First-principles data

At the r²SCAN level, tetragonal Fe₄Ta in I4/m, no. 87 shows an electron occupation of the 5d subshell per tantalum atom of 4.2, an occupied Ta 5d band centre relative to EF of -2.74 eV, an electron occupation of the 3d subshell per iron atom of 6.8 and an occupied Fe 3d band centre relative to EF of -2.31 eV. According to r²SCAN, orthorhombic V₃SrO₉ in C222₁, no. 20 has an electron m* (∥ b) of 5.2 m0, a me* along a of 7.0 m0 and an electron effective mass along the c axis of 7.8 m0. At the r²SCAN level, tetragonal Sn₃InCu₄Sr₂ in P4̄m2, no. 115 shows a DOS(EF) (with SOC) of 0.40 per eV per atom. According to r²SCAN+U, orthorhombic CoAgFr₂F₆ in Immm, no. 71 has a Co-site μ_spin magnitude (incl. SOC) of 3.12 Bohr magnetons. At the r²SCAN+rVV10 level, K3Ac3HfS8 in R-3m shows an electron occupation of the 3p subshell per potassium atom of 6.0, a K 3p-band center vs. VBM (occupied states) of -12.42 eV, an electron occupation of the 6d subshell per actinium atom of 1.7, an electron occupation of the 5f subshell per actinium atom of 0.5, an Ac 5f-band center vs. VBM (occupied states) of -1.94 eV and an electron occupation of the 5d subshell per hafnium atom of 2.5. At the r²SCAN level, monoclinic SnGa₄Ag in C2/m, no. 12 shows an interband ε2 at 0.5 eV of 105, an interband ε2 at 0.75 eV of 99, an interband ε2 at 1 eV of 76, an interband ε2 at 1.25 eV of 62, an interband ε2 at 1.5 eV of 52 and an interband ε2 at 2 eV of 28. According to r²SCAN+rVV10, triclinic Ag₄Cl₅ in P1̄, no. 2 has a reflectance at 450 nm of 9 %, a reflectance at 550 nm of 8 %, a reflectance at 633 nm of 7 % and a reflectance at 650 nm of 7 %. At the r²SCAN+U level, monoclinic SnMnLaBaO₆ in Cm, no. 8 shows a magnitude of CQ(La) of 28.6 MHz, a highest nuclear quadrupole resonance frequency of lanthanum of 5.76 MHz, a main component Vzz of the EFG tensor at Mn of -2.31 ×10²¹ V/m², an EFG asymmetry parameter η at the Mn site of 0.29, a magnitude of CQ(Mn) of 18.4 MHz and a highest nuclear quadrupole resonance frequency of manganese of 5.44 MHz.